First-principles data

Within LDA, NbVO4 (niobium vanadium oxide) (Cmmm) (1:1 superlattice) is found to have a density of states within about 0.4 eV of the Fermi level of 0.562 states/eV per atom, a spin polarisation near the Fermi level of 72.11 % and a largest spin moment on one atom of 1.185 μB.